First-principles data

Q: What does r2SCAN+rVV10 give for a single Mo adatom on Al(111) with 0.25 ML Ru substituted into the top layer (remark: functionals disagree on its spin; the added element's arrangement is assumed)?
A: The minimum adatom–Al distance at the TS of the lowest-barrier hop is 2.59 Å, the adatom height at the transition state of the easiest hop, relative to the clean surface's outermost atom is 1.98 Å and the absolute Hirshfeld spin moment of the adatom at the saddle point of the easiest hop is 3.99 μ_B.